DFT results

compound & system & theory & remark & non-dissociative adsorption energy (negative if bound) [eV] \\
\hline
amorphous SiO2 with 4.1 OH per nm² & tetrakis(tert-butoxo)hafnium adsorbed on a full inhibitor layer of bis(dimethylamino)dimethylsilane (bound by SiMe2(NMe2)2 + H* → SiC4H12N* + C2H7N; 2.1 per nm²), 1.45 nm² cell & HSE06-D3(BJ)//r²SCAN+rVV10 & not checked against measurements; crowded by its periodic images; one patch of a glass that a learned potential made; the slab has a lower form & -1.00 \\
bare Cu(111) & bis(ethylcyclopentadienyl)ruthenium adsorbed on a full inhibitor layer of pivalic acid (bound by tBuCOOH → C5H9O2* + ½ H2; 3.4 per nm²), 1.48 nm² cell & optB88-vdW//r²SCAN+rVV10 & not checked against measurements & -0.72 \\
bare Ru(0001) slab & tricarbonyl(1,3-cyclohexadiene)ruthenium adsorbed on a full inhibitor layer of ethanol (bound by EtOH → C2H5O* + ½ H2; 5.7 per nm²), simulation cell cross-section 1.57 nm² & optB88-vdW//r²SCAN+rVV10 & not checked against measurements; it binds more strongly between the inhibitors & -0.61 \\
amorphous Al2O3 film surface with an areal OH density of 7.2/nm² & bis(ethylcyclopentadienyl)ruthenium adsorbed on a full inhibitor layer of butylphosphonic acid (bound by BuPO3H2 + OH* → PC4H10O3* + H2O; 5.4 per nm²), less one molecule per cell,, simulation cell cross-section 1.11 nm² & optB88-vdW//r²SCAN+rVV10 & not checked against measurements; one patch of a glass that a learned potential made; the reference layer relaxed to a lower form; the slab has a lower form & -1.13 \\
bare Mo(110) slab & trimethylgallium adsorbed on a full inhibitor layer of aniline (bound by aniline → C6H6N* + ½ H2; 2.6 per nm²), less one molecule per cell,, simulation cell cross-section 1.54 nm² & r²SCAN+rVV10 & not checked against measurements & -1.98 \\
amorphous HfO2 film surface with an areal OH density of 6.7/nm² & tetrakis(dimethylamido)hafnium adsorbed on a full inhibitor layer of trimethoxy(phenyl)silane (bound by SiPh(OMe)3 + H* → SiC8H11O2* + CH4O; 2.5 per nm²), simulation cell cross-section 1.19 nm² & r²SCAN+rVV10 & not checked against measurements; one patch of a glass that a learned potential made & -0.86 \\
clean TiN(100) & H2 adsorbed on a full inhibitor layer of pyridine (bound by pyridine → C5H4N* + ½ H2; 4.5 per nm²), simulation cell cross-section 1.78 nm² & rev-vdW-DF2//r²SCAN+rVV10 & r2SCAN+rVV10 missed its lab check on layers' densities and losses & -0.12 \\
bare W(110) & trimethylaluminium adsorbed on a full inhibitor layer of bis(dimethylamino)dimethylsilane (bound by SiMe2(NMe2)2 → SiC4H12N* + C2H6N*; 1.3 per nm²), 1.48 nm² cell & optB88-vdW//r²SCAN+rVV10 & not checked against measurements & -0.59 \\
bare Co(0001) slab & tetrakis(dimethylamido)molybdenum adsorbed, simulation cell cross-section 0.84 nm² & RPBE//r²SCAN+rVV10 & not checked against measurements; crowded by its periodic images & 0.77 \\
wurtzite CoO(0001) with 5.7 bridging OH per nm² (a model of cobalt's native oxide) & MoCl5 adsorbed on a full inhibitor layer of butanethiol (bound by BuSH + OH* → C4H9S* + H2O; 5.7 per nm²), 1.40 nm² cell & rev-vdW-DF2//r²SCAN+rVV10 & not checked against measurements; this method nearly closes the oxide's gap & -0.72 \\
amorphous Si3N4 with surface densities of 4.3 NH2 and 4.3 NH per nm² & (cyclopentadienyl)tris(dimethylamido)hafnium adsorbed on a full inhibitor layer of benzotriazole (bound by benzotriazole + NH2* → C6H4N3* + NH3; 3.4 per nm²), less one molecule per cell,, simulation cell cross-section 1.16 nm² & r²SCAN+rVV10 & not checked against measurements; one patch of a glass that a learned potential made; the slab has a lower form & -0.99 \\